First-principles data

PBEsol ΔSCF on r²SCAN+rVV10 geometries run on hydroxylated monoclinic ZrO2(-111), with 4.5 bridging OH per nm², N atom (in C12H29N3Ta; bonded to C and Ta, and to Zr of the surface) of the adsorbed product of the step O-H* + Ta(NtBu)(NEt2)3 → O-Ta(NtBu)(NEt2)2* + HNEt2, coverage 0.75 per nm² (remark: its lab check passed, but had no case like this; the product may have lower forms) finished: core-level N 1s binding energy (from the vacuum level of the adsorbate-free surface, calibrated to one measured line) = 401.16 eV
HSE06 ΔSCF run on a-HfO₂/a-In₂O₃ stack, added N atom (bonded to 2 In at 2.08 to 2.11 Å and 2 Hf at 2.12 to 2.20 Å; 0.3 Å into the amorphous In2O3 from the interface) at an O vacancy with 2 N in place of 2 O beside it (charge +2; 0.6 Å into the amorphous In2O3 from the interface) in a stack (remark: atoms' shifts narrowly missed their lab check; one small model of the interface; includes a wider rearrangement of the stack) finished: core-level N 1s binding energy (from the valence band maximum of amorphous In2O3, calibrated to one measured line) = 393.66 eV
HSE06 ΔSCF on r²SCAN+rVV10 geometries run on α-cristobalite SiO₂(101) slab carrying 4.9 NH₂ per nm² of surface, surface N atom (bonded to 2 H, and to O of the adsorbate; accepting an H bond from N, donating an H bond to N; 0.4 Å above the adsorbate-free surface's top heavy atom) beside reacted atomic O (turned into H2NO (with NH2 from the slab, on Si)), θ = 0.61 nm⁻² (remark: its lab check passed, but had no case like this; one of several forms of this termination; the surface is metastable, as it has a lower form; other products may be lower) finished: core-level N 1s binding energy (from the vacuum level of the adsorbate-free surface, calibrated to one measured line) = 404.98 eV
r²SCAN ΔSCF on r²SCAN+rVV10 geometries run on Ru(0001) with a quarter monolayer of atomic oxygen adsorbed at hcp hollows in a (2×2) arrangement, N atom (bonded to 2 C and Hf; one of 2 alike) of intact adsorbed Hf(NEtMe)4, θ = 0.57 nm⁻² (remark: its lab check passed, but had no case like this) finished: core-level N 1s binding energy (from the Fermi level, calibrated to one measured line) = 397.86 eV
r²SCAN ΔSCF on r²SCAN+rVV10 geometries run on clean β-Si₃N₄(0001) surface, surface N atom (bonded to Si, and to C of the adsorbate; 1.3 Å above the adsorbate-free surface's top heavy atom) beside reacted CF4 (split into CF2 (on N) and 2 × F (on Si)), θ = 0.67 nm⁻² (remark: its lab check passed, but had no case like this; the surface is metastable, as it has a lower form; other products may be lower) finished: core-level N 1s binding energy (from the vacuum level of the adsorbate-free surface, calibrated to one measured line) = 404.16 eV, core-level N 1s binding-energy shift (relative to the substrate's own line) = 1.53 eV, initial-state part of the N 1s shift (relative to the substrate's own line) = 0.56 eV, final-state (screening) part of the N 1s shift (relative to the substrate's own line) = 0.97 eV
RPBE ΔSCF on r²SCAN+rVV10 geometries run on NH-terminated TiN(111) (1 ML of NH on the sites of the next N layer), surface N atom (bonded to 3 Ti, and to Al of the adsorbate; level with the adsorbate-free surface's top heavy atom) beside the adsorbed product of the step N-H* + AlCl3 → N-AlCl2* + HCl, θ = 1.08 nm⁻² (remark: its lab check passed, but had no case like this; an idealized termination; the product may have lower forms) finished: core-level N 1s binding energy (from the Fermi level, calibrated to one measured line) = 395.97 eV, core-level N 1s binding-energy shift (relative to the substrate's own line) = -1.25 eV
HSE06 ΔSCF on r²SCAN+rVV10 geometries run on bare InP(110), N atom (bonded to 3 H, and to In of the surface) of intact adsorbed NH3, coverage 0.68 per nm² (remark: its lab check passed, but had no case like this) finished: core-level N 1s binding energy (from the vacuum level of the adsorbate-free surface, calibrated to one measured line) = 405.14 eV
PBEsol ΔSCF on r²SCAN+rVV10 geometries run on bare C54-TiSi2(001), N atom (bonded to H, C and Si) of intact adsorbed SiH2(NHtBu)2, coverage 0.64 per nm² (remark: its lab check passed, but had no case like this; the thin slab distorts; the surface is metastable, as it has a lower form; at best metastable, as a reacted form is lower) finished: core-level N 1s binding energy (from the Fermi level, calibrated to one measured line) = 398.65 eV
r²SCAN ΔSCF on r²SCAN+rVV10 geometries run on adsorbate-free Mo (110) facet, N atom (bonded to 2 C and Mo) of intact adsorbed Mo(NMe2)4, θ = 0.89 nm⁻² (remark: its lab check passed, but had no case like this; partly dissociated, with a bond stretched by over 18%) finished: core-level N 1s binding energy (from the Fermi level, calibrated to one measured line) = 397.92 eV
HSE06 ΔSCF on r²SCAN+rVV10 geometries run on hydroxylated (001) face of anatase-phase TiO₂ bearing 4.7 terminal OH groups per square nanometer, N atom (in C8H26N4Zr; bonded to 2 C and Zr; one of 2 alike) of reacted Zr(NMe2)4 (turned into C8H26N4Zr (with H2 from the slab, on O)), θ = 0.78 nm⁻² (remark: its lab check passed, but had no case like this; the real surface's full reconstruction is left out; other products may be lower) finished: core-level N 1s binding energy (from the vacuum level of the adsorbate-free surface, calibrated to one measured line) = 403.19 eV
PBEsol ΔSCF on HSE06 geometries run on nitrided SiO₂/4H-SiC(11-20), N atom (bonded to 3 Si at 1.73 to 1.75 Å; 4.4 Å from the defect's centre; 1.0 Å into the 4H-SiC from the interface) at interstitial H (charge -1; 2.4 Å into the amorphous SiO2 from the interface) in a stack (remark: atoms' shifts narrowly missed their lab check; one small model of the interface) finished: core-level N 1s binding energy (from the valence band maximum of 4H-SiC, calibrated to one measured line) = 396.30 eV
RPBE ΔSCF on r²SCAN+rVV10 geometries run on adsorbate-free W (110) facet, N atom (bonded to 2 C and Zr) of intact adsorbed Zr(NMe2)4, θ = 0.88 nm⁻² (remark: its lab check passed, but had no case like this; at best metastable, as a reacted form is lower; the hole is probably overscreened in this small cell; a charge-transfer final state, so the main line may lie higher) finished: core-level N 1s binding energy (from the Fermi level, calibrated to one measured line) = 398.11 eV